Calculated properties

Compound  Symmetry  Case  Method  Density of states N(E) averaged over approximately E_F ± 0.4 eV [states/eV per atom]
Pt5S4Se5Te  P3m1  neutral Pt vacancy (site 4 of 5), 45-atom cell  r²SCAN  0.292